Computed values

Formula, Symmetry, Case, Theory, Workfunction [eV]
scandium ruthenium antimonide (ScRu2Sb), "Fm-3m, cubic", (110) surface, r2SCAN+rVV10, 4.1
yttrium hafnium gallium nitride (Y4Hf6Ga2N5), "C2/m, monoclinic", (101) surface, GGA-PBEsol, 3.4
titanium molybdenum nitride (Ti2Mo2N5), "C2/m, monoclinic", (30-1) surface, r²SCAN, 3.7
CuNi2Y3Si5S, "Pmmn, orthorhombic", "(001) surface, without spin polarization", r²SCAN, 4.3